{"compound": "amorphous InGaZnO4 of low density (5.53 g/cm³)", "system": "O atom (bonded to 2 Ga and 1 Zn; 3.38 Å from the defect) at an O vacancy holding one H (charge +1; as H on metal; the missing O was bonded to 1 Ga and 3 Zn; nearest metals Ga at 1.9 Å, Zn at 2.1 Å, Zn at 2.7 Å, Zn at 3.3 Å and Zn at 3.4 Å)", "method": "DFT-r2SCAN", "remark": "not checked against measurements; a learned potential made the glass; without the cell's charged background, about 0.2 eV higher per unit of positive charge; with the core hole its sign may differ", "initial-state O 1s core-level binding energy shift relative to the O average in the defect-free film [eV]": 0.27, "defect-induced initial-state shift in the O 1s binding energy of the same atom [eV]": 0.14}